1. *CH₃CH₂I → *C₂H₅ + *I on Ru(0001) predosed with iodine to 4.9 atoms nm⁻², periodic surface cell of 1.02 square nanometres: harmonic transition-state theory on r2SCAN+rVV10//rev-vdW-DF2 (remark: the same calculation in rev-vdW-DF2 missed its lab check on clean surfaces' barriers; any barrier to entering the layer is left out; further bonds break past the saddle) base-10 logarithm of the reaction probability per incident gas molecule at 300 °C, if not blocked by the layer 0.0